Computed values

crystal & case & functional & remark & areal density of contacts from the film's Ti to the electrode's O [per nm²] & shortest length of contacts from the film's Ti to the electrode's O [Å] & mean length of contacts from the film's Ti to the electrode's O [Å] & areal density of contacts from the film's O to the electrode's Sr [per nm²] & shortest length of contacts from the film's O to the electrode's Sr [Å] & mean length of contacts from the film's O to the electrode's Sr [Å] \\
\hline
shorted capacitor of tetragonal (P4mm) BaTiO3 (001) on SrO-ended SrRuO3(001) and under TiN(001) & 17 cation planes thick, ending in TiO2, cubic perovskite SrRuO3 and rock-salt TiN strained to fit the film, abrupt single-domain model, polarized away from the top interface, at the interface that the polarization points toward & r²SCAN+rVV10 & not checked against measurements; the top electrode is strained by up to 6.1% & 6.4 & 1.81 & 1.81 & 25.4 & 2.84 & 2.84 \\